crystal	space group	system	functional	remark	result	lab value
rock-salt indium monoselenide	#225	biaxially strained by +2.25% in the (001) plane, cell otherwise fixed	optB88-vdW	without LO-TO splitting	highest zone-center phonon frequency 96 cm⁻¹	unstrained InSe (γ (3R), R3m): highest zone-centre phonon = 225 cm⁻¹ (single crystal, A1 nonpolar mode, Raman scattering)
GaMgTlI2Br4	#5	-	DFT (PBEsol)	-	hole mass (harmonic mean over directions) 0.694 m_e; shear modulus (Hill average) 6.74 GPa; Young's modulus (Hill average) 18.03 GPa; Poisson's ratio (Hill average) 0.337; longitudinal speed of sound in a polycrystal 2.385 km/s	-
PtNi2	#164	-	SOGGA11	-	volume 13 Å³ per atom	-
SnCa2GeSe4	#10	biaxially strained by -2.25% in the (001) plane, cell otherwise fixed	HSE06 hybrid DFT	without LO-TO splitting	highest zone-center phonon frequency 234 cm⁻¹	-
orthorhombic platinum silicide	-	+6.75% shear, axes [010] and [100]	AM05+SOC	-	density of states within about 0.2 eV of the Fermi level 0.262 states/eV per atom	-
CdZnS2	#115	-	r2SCAN+D4	-	static dielectric constant 9	-
KCaBN2	I-4m2	-	N12	doubtful: the cell is unstable against strain in DFT	elastic constant C11 52.90 GPa; elastic constant C12 66.16 GPa; elastic constant C13 34.74 GPa; elastic constant C33 57.41 GPa; elastic constant C44 0.11 GPa	-
Rb3YI6	R-3	-	DFT-LDA	-	elastic constant C33 13.49 GPa; elastic constant C44 3.05 GPa; Poisson's ratio (Hill average) 0.395; longitudinal speed of sound in a polycrystal 2.133 km/s; transverse speed of sound in a polycrystal 0.890 km/s; elastic Debye temperature 84.58 K	-